aqueous-phase acid hydrolysis by H₃O⁺ of the Si–O linkage in titanium silicate modeled as the cluster SiF₃-OTi(OH)₃, 3 further explicit waters, etchant at 1 mol/L, associative path by ωB97M-V/SMD//B3LYP-D4 (remark: this method missed its lab check; includes the metal's uptake of water; the metal may hold too few waters; forms with a further bridge, which can be much lower, were left out) -> free energy of the product complex with respect to the isolated reactants at 25 °C 2.8 kJ/mol
Si(NH₂)₂(OH)-NHSiH₃ + HF reaction in water (Si–N bond breaking, silicon nitride cluster model), no further explicit waters, etchant at 1 mol/L, associative path by ωB97M-V/C-PCM//B3LYP-D4 (remark: this method missed its lab check) -> free energy of the product complex with respect to the isolated reactants at 25 °C -62.7 kJ/mol
Si-O bond breaking by HF₂⁻(aq) in a cluster model of hydrogen silsesquioxane (SiH(OSiH₃)₂-OSiH₃), 3 further explicit waters, etchant at 1 mol/L, associative path by PBE0-D3(BJ)/SMD//B3LYP-D4 (remark: this method missed its lab check) -> free energy of the product complex with respect to the isolated reactants at 25 °C 23.3 kJ/mol
aqueous cleavage of the Si-P bond of Si(OH)3-PH2 (a cluster model of phosphorus-doped silicon) by F⁻, 3 further explicit waters, etchant at 1 mol/L, associative path by ωB97M-V/SMD//B3LYP-D4 (remark: this method missed its lab check) -> free energy of the product complex with respect to the isolated reactants at 25 °C -52.9 kJ/mol